Calculated properties

Calculations on ZnCuAl$_4$O$_8$ (F$\bar{4}$3m) (at p = 8 GPa) with r²SCAN yield a lattice constant a of 7.984 Å, a density of 4.762 g/cm³ and a mean distance to the nearest neighbour of 1.894 Å.
Calculations on Li$_3$UO$_4$ (I4/mmm) with r²SCAN (remark: doubtful) yield a mean electron effective mass of 1.64 electron masses.
Calculations on SbGaO$_3$ (Cm) with r²SCAN yield a formation energy of -1.7 eV per atom.
With r²SCAN, we obtain for InAl$_3$BP$_5$ (Cm) a volume of 19 Å³ per atom.
With PET-OMAD-S (machine-learned potential), we obtain for Cd$_6$Zn$_2$Se$_5$Te$_3$ (P3m1) a formation energy of -0.5 eV per atom.
Calculations on C$_6$H$_6$N$_2$O$_4$S (Cc) (at p = 3 GPa) with HSE06+D3 yield a calculated band gap of 3.6 eV.
With r²SCAN, we obtain for CsRbPtH$_4$ (I$\bar{4}$m2) (uniaxially strained by -1% along [100]) an energy relative to the unstrained cell of 0.078 meV/atom and a uniaxial stress, positive in tension of -0.109 GPa.
Calculations on C$_6$H$_{14}$Fe$_2$N$_4$O$_4$S$_2$ (P$\bar{1}$) with HISS yield a calculated smallest direct gap of 2.792 eV and a hole mass (harmonic mean over directions) of 4.432 m_e.
Calculations on Cs$_4$CdZnSi$_2$ (C2/m) with MACE-MPA-0 (machine-learned potential) yield a shear modulus (Hill average) of 4.41 GPa, a Young's modulus (Hill average) of 11.99 GPa, a Poisson's ratio (Hill average) of 0.359, a longitudinal speed of sound in a polycrystal of 2.230 km/s, a transverse speed of sound in a polycrystal of 1.047 km/s and an elastic Debye temperature of 103.0 K.
Calculations on MnRe$_2$O$_8$ (P$\bar{3}$m1) (+1% equibiaxial strain in (0001)) with OFR2 (remark: not the ground state) yield a largest spin moment on one atom of 4.407 μB.
With GGA-PBEsol, we obtain for AuRuNiSi$_3$ (Pm) a volume of 13 Å³ per atom.
With PBEsol+SOC, we obtain for CoTiF$_6$ (Fm$\bar{3}$m) a net magnetic moment of 0.4 μB per atom.
Calculations on BaSr5O6 (C2/m) with rigid-ion Morse (force field) (remark: without LO-TO splitting) yield a highest zone-center phonon frequency of 458 cm⁻¹.
With mBEEF, we obtain for La4Pd3Rh (P-1) (P1 order with 50% unlike pairs) a density of states within about 0.4 eV of the Fermi level of 0.686 states/eV per atom.
With MS-B86bl, we obtain for CdHfF$_6$ (R$\bar{3}$) a volume of 19 Å³ per atom.
Calculations on TaRuFeTl (F$\bar{4}$3m) with MACE-MPA-0 (machine-learned potential) yield a shear modulus (Hill average) of 68.83 GPa, a Young's modulus (Hill average) of 185.1 GPa, an elastic constant C11 of 260.1 GPa, an elastic constant C12 of 168.2 GPa, an elastic constant C44 of 90.25 GPa and a Poisson's ratio (Hill average) of 0.345.